NaBaP3O9 (#19) by HSE06 → theoretical direct gap Eg^dir 7.46 eV, theoretical band-gap energy (incl. SOC) 7.46 eV